First-principles data

[r²SCAN] Al5In2Sb7 [P1]: cell parameter a = 7.691 Å, b = 7.683 Å, c = 15.99 Å
[r²SCAN] WVNb2C3 [R3m]: cell parameter a = 3.089 Å, c = 29.53 Å
[r²SCAN] Sr2Bi2O5 [Pnma], Ti substituting for Bi (site 2 of 2), 1 in 8: cell parameter a = 14.32 Å, b = 6.168 Å, c = 7.644 Å, ⟨d⟩ from the doped site to its 3 NNs = 1.807 Å, per-atom volume change ΔV/V0 = -1.059 %
[r²SCAN] ZrScF6 [Fm-3m]: cell parameter a = 8.259 Å